Calculated properties

Task: estimate the r²SCAN+rVV10 result for La4IrTe3 (#13).
Answer: electron occupation of the 5d subshell per lanthanum atom 2.1, EF-referenced center of mass of the occupied La 5d partial DOS -2.72 eV, electron occupation of the 4f subshell per lanthanum atom 0.2, EF-referenced center of mass of the occupied La 4f partial DOS -2.39 eV, electron occupation of the 5d subshell per iridium atom 7.9 and EF-referenced center of mass of the occupied Ir 5d partial DOS -2.66 eV